1. rutile SnO2 (space group P42/mnm), N atom occupying an O lattice site neighboring an In atom occupying a Sn lattice site (NO–InSn), charge +3, spin 1/2, about C1 symmetry, nucleus: Sn with 6 O at 2.00 to 2.24 Å, 3.16 Å from the atom with the most spin: hybrid DFT (HSE06) (remark: the isotropic part lacks core polarization) A(¹¹⁹Sn) principal value (smallest in magnitude) -177 MHz, intermediate-magnitude principal value of the ¹¹⁹Sn hyperfine tensor -178 MHz, tin-119 hyperfine tensor eigenvalue with the largest absolute value -228 MHz
2. InGaZnO4 (space group P2/m), Sn atom occupying a Ga lattice site neighboring a Li atom occupying a Zn lattice site (SnGa–LiZn), Ga and Zn ordered in rows, charge +1, spin 1/2, about C1 symmetry, nucleus: Sn with 5 O at 1.96 to 2.08 Å, part of the defect, 4.14 Å from the atom with the most spin: hybrid DFT (HSE06) (remark: the isotropic part lacks core polarization) A(¹¹⁹Sn) principal value (smallest in magnitude) 8.77 MHz, intermediate-magnitude principal value of the ¹¹⁹Sn hyperfine tensor 9.93 MHz, tin-119 hyperfine tensor eigenvalue with the largest absolute value 10.1 MHz